Calculated properties

[SOGGA] HfTiN(11-20) (P3m1), 9.3 Å thin film: work function = 3.2 eV
[r2SCAN+rVV10] ordered Ba0.5Sr0.5Te (R-3m), neutral Ba self-interstitial (Ba_i), 28-atom supercell: theoretical widest gap near the Fermi level = 1.941 eV, theoretical gap between filled and empty levels = 0.000 eV
[TM] LaAg2Al2 (I4/mmm), substitutional Pb on the Ag site (Pb_Ag), 1 out of 10: density of states within about 0.4 eV of the Fermi level = 0.536 states/eV per atom
[r²SCAN] NiAl2(100) (C2/m), 12.8 Å thin film: surface energy = 1.2 J/m²
[SG4] Cd6STe5 (P3m1): theoretical widest gap near the Fermi level = 0.368 eV, theoretical gap between filled and empty levels = 0.368 eV
[HSE] double perovskite lanthanum cobalt manganite (P21/c): largest spin moment on one atom = 2.842 μB
[rVV10] SnTeS4 (C2/m), sheet, 2 layers: cleavage energy = 0.4 J/m²
[r2SCAN+D3(BJ)] AgPbI3 (Cmc21): mean electron mass = 0.52 electron masses